Computed values

PBEsol+SOC run on neptunium monosulfide (Fm-3m) finished: net magnetic moment = 1.5 μB/atom
r2SCAN run on InCrO2 (R-3m) finished: net magnetic moment = 0.8 μB/atom
r²SCAN+D3(BJ) run on Zr2VTe6 (C2/m), sheet, 2 layers finished: net magnetic moment = 0.2 μB/atom
PBEsol run on Mn2PuSi2 (I4/mmm), (100) face, 3.8 Å film (remark: doubtful) finished: net magnetic moment = 0.3 μB/atom
HISS run on CuBa2P2O8 (C2/m), (001) face, 19.8 Å film (remark: not the ground state) finished: net magnetic moment = 0.1 μB/atom
LDA run on NbTaCr2F12 (I4/mmm) finished: net magnetic moment = 0.3 μB/atom
HSE06 run on Co3Cr, (0001)-oriented film, about 8 Å thick, with Ir for the outermost Co (remark: doubtful: the run may have ended in a false, metastable or unconverged electronic or spin state) finished: net magnetic moment = 1.4 μB/atom
PBEsol run on InPt2Pr2 (P4/mbm) finished: net magnetic moment = 0.8 μB/atom
r2SCAN run on Co3Mn2Ge (P-3m1), (10-10) face, 10.4 Å film finished: net magnetic moment = 1.7 μB/atom
HSE06 run on Co6FeMn5 (Cmmm), (010) face, 17.9 Å film finished: net magnetic moment = 2.6 μB/atom
HSE06 run on protactinium tetrachloride (I4_1/amd), (001) face, 7.5 Å film finished: net magnetic moment = 0.2 μB/atom
HSE06 run on CuZr6As2, (10-10)-oriented film, about 13 Å thick (on the ordered crystal's own axes), with Nb for the outermost Zr finished: net magnetic moment = 0.2 μB/atom